1. monoclinic potassium chlorate(V): r²SCAN shifted to the HSE06 gap n(589 nm) at 19° from c 1.46, refractive index n along [010] at λ = 589 nm 1.64, index of refraction at 36° to the a-axis for a wavelength of 589 nm 1.65; vs experiment: refractive index = 1.409 (monoclinic, at 589 nm, lower of two listed indices)
2. C26H32Cl4N4O2Pt (P-1): r²SCAN+rVV10 shifted to the HSE06 gap refractive index at 589 nm for light polarized at 47° to b 1.69, index of refraction at 49° to the a-axis for a wavelength of 589 nm 1.86, n(589 nm) at 21° from c 1.94
3. VInF3 (C2/m, no. 12): r²SCAN+U+rVV10 shifted to the HSE06 gap index of refraction at 21° to the a-axis for a wavelength of 589 nm 1.96, n(589 nm) at 40° from c 2.32, refractive index n along [010] at λ = 589 nm 2.41
4. manganous sulfate (Pnma, no. 62): r²SCAN+U shifted to the HSE06 gap refractive index at 589 nm for light polarized along a 1.66, refractive index n along [010] at λ = 589 nm 1.68, nc(589 nm) 1.67
5. InNb3O9 (P21): r²SCAN shifted to the HSE06 gap refractive index n along [010] at λ = 589 nm 2.31, n(589 nm) at 6° from c 2.32, refractive index at 589 nm nearly normal to the bc plane 2.34
6. Na2YbC2O6F (C2/c, no. 15): r²SCAN shifted to the HSE06 gap n(589 nm) at 14° from c 1.52, refractive index n along [010] at λ = 589 nm 1.58, index of refraction at 17° to the a-axis for a wavelength of 589 nm 1.59
7. Co2Ni2Li3O8 (P-1, no. 2): r²SCAN+U shifted to the HSE06 gap n(589 nm) at 48° from c 2.82, refractive index at 589 nm for light polarized at 22° to b 2.86, index of refraction at 30° to the a-axis for a wavelength of 589 nm 3.42
8. δ-lithium aluminium oxide: r²SCAN shifted to the HSE06 gap RI at 589 nm (polarization ⊥ c) 1.70, nc(589 nm) 1.71; vs experiment: LiAlO2 (γ, P41212): refractive index = 1.6197 (single crystal, at 633 nm, in the basal plane), refractive index = 1.6014 (single crystal, at 633 nm, along c)